Simulation summary

Compound & Symmetry & Case & Theory & Result & expt. \\
\hline
Fe5CoNi4 & #12 & - & DFT (PBE) & cell length a 7.915 angstrom; unit cell dimension b 3.580 angstrom; unit-cell parameter c 7.976 angstrom; density 8.419 g/cc; mean nearest-neighbour distance 2.500 angstrom; conventional unit cell angle β 90.63 degrees & - \\
willemite-II Si3N4 & - & at 20 GPa & DFT (PBE) & cell length a 6.338 angstrom; density 3.659 g/cc; mean nearest-neighbour distance 1.718 angstrom; shortest N–X distance (X in the first shell) 1.718 angstrom; largest N–ligand distance in the first coordination shell 1.718 angstrom; volumetric change -6.771 % & Si3N4 (hexagonal) at ambient pressure: density 3180 kg/m³ \\
Tm2CoNi2 & #64 & - & DFT (PBE) & cell length a 5.014 angstrom; unit cell dimension b 9.149 angstrom; unit-cell parameter c 7.336 angstrom & - \\
MnMoN2 & #187 & at 12 GPa & DFT (PBEsol) & cell length a 2.783 angstrom; unit-cell parameter c 10.40 angstrom; density 8.516 g/cc; mean nearest-neighbour distance 2.043 angstrom; shortest N–X distance (X in the first shell) 2.013 angstrom; largest N–ligand distance in the first coordination shell 2.115 angstrom & - \\